{"compound": "single Mo adatom on the Al_0.75Ge_0.25 top layer of Al(111)", "method": "transition-state theory on PBEsol", "remark": "not checked against measurements; the adatom is metastable, as it's lower once it enters or rearranges the surface; functionals disagree on its spin; the added element's arrangement is assumed; the prefactor is assumed, and may be tenfold off", "single-path hopping rate in the most favorable direction at 25 °C [s⁻¹]": 310000, "single-path hopping rate in the most favorable direction at 100 °C [s⁻¹]": 1.1e+07, "single-path hopping rate in the most favorable direction at 250 °C [s⁻¹]": 7.5e+08, "single-path hopping rate in the most favorable direction at 400 °C [s⁻¹]": 8.2e+09}